Simulation summary

Compound, Space group, System, Functional, D(E) averaged from about 0.4 eV below to about 0.4 eV above EF [states/eV per atom]
orthorhombic Cu2GeS3, Imm2, "cadmium substituting for copper (CdCu), 1 in 10", SCAN+rVV10, 0.135
tetragonal Y2Pt9Ag, P4/mmm, "neutral silver-on-platinum antisite (AgPt) (site 4 of 4), 24-atom cell", DFT-PBEsol, 0.729